We ran r2SCAN+rVV10 on a neutral Sn atom on Si's site in H-covered Si(001)-2×1 (2.36 nm² cell) (remark: this method missed its lab check) and found that its segregation energy from the ninth atomic layer to the sixth atomic layer (negative if favourable) is -0.01 eV.
We ran r2SCAN+rVV10 on a neutral Ge atom on Si's site in H/Si(001)-(2×1) with ε∥ = +3.0% (lateral cell area of 2.51 nm²) (remark: this method missed its lab check) and found that its segregation energy from the ninth atomic layer to the sixth atomic layer (negative if favourable) is 0.00 eV.
When a neutral Sb atom on Si's site in H-saturated Si(001)-(2×1) with in-plane strain ε_xx = ε_yy = −1.5% (lateral cell size 2.29 nm²) is calculated with HSE06-D3(BJ)//r2SCAN+rVV10 (remark: r2SCAN+rVV10 missed its lab check; a state is metallic, and so sensitive to the k-mesh; its electronic state is in doubt), the segregation energy from the ninth atomic layer to the sixth atomic layer (negative if favourable) is 0.02 eV and the segregation energy from the ninth atomic layer to the top atomic layer, with that site's H gone to the gas as ½ H2 (negative if favourable) is -1.26 eV.
We ran r2SCAN+rVV10 on a neutral As atom on Si's site in Si(001)-(2×1)-Br surface (lateral cell area of 2.36 nm²) (remark: this method missed its lab check) and found that its segregation energy from the ninth atomic layer to the sixth atomic layer (negative if favourable) is 0.01 eV and its segregation energy from the ninth atomic layer to the top atomic layer, with that site's Br gone to the gas as ½ Br2 (negative if favourable) is 0.42 eV.
We ran rev-vdW-DF2//r2SCAN+rVV10 on a neutral C atom on Si's site in clean Si(001)-2×1, calculated in a cell of four dimers (lateral cell size 1.18 nm²) (remark: r2SCAN+rVV10 missed its lab check) and found that its segregation energy from the ninth atomic layer to the sixth atomic layer (negative if favourable) is -0.05 eV.